DFT results

Task: estimate the HSE result for monoclinic Ba<sub>2</sub>Ti<sub>6</sub>O<sub>13</sub>(001) surface in C2/m (Ba (out of BaTi) termination above O, from the bulk band edges).
Answer: EA 1.20 eV

Q: What does HSE give for tetragonal CuMg<sub>2</sub>InS<sub>4</sub>(110) surface in I-42m (CuInS<sub>2</sub> termination above S, from the bulk band edges)?
A: The EA is 3.95 eV.

Q: What does HSE give for the (120) surface of PtSnS in Pca21 (ending in Pt over Sn2S2, from the bulk band edges)?
A: The EA is 4.53 eV.

Task: estimate the r²SCAN result for rhombohedral CaAg<sub>2</sub>(CO<sub>3</sub>)<sub>2</sub>(01-18) surface in R-3 (O termination above AgO, from the bulk band edges).
Answer: EA 3.82 eV

Task: estimate the r²SCAN result for triclinic Cu<sub>2</sub>Mg<sub>7</sub>O<sub>9</sub>(023) surface in P-1 (Cu<sub>2</sub>Mg<sub>7</sub>O<sub>9</sub> termination above Cu<sub>2</sub>Mg<sub>7</sub>O<sub>9</sub>, from the bulk band edges).
Answer: EA 3.01 eV

Q: What does r²SCAN+U give for rhombohedral MnZr(BO<sub>3</sub>)<sub>2</sub>(0001) surface in R-3 (half a plane of Mn termination above BO<sub>3</sub>, from the bulk band edges)?
A: The EA is 1.32 eV.

Task: estimate the HSE result for rhombohedral ZrS<sub>2</sub>(0001) surface in R-3m (S termination above Zr, S and S, from the bulk band edges).
Answer: EA 5.26 eV

Task: estimate the r²SCAN+rVV10 result for tetragonal Hg<sub>2</sub>Cd<sub>3</sub>SeS<sub>4</sub>(001) surface in I-4m2 (half a plane of Hg termination above Se, from the bulk band edges).
Answer: EA 5.01 eV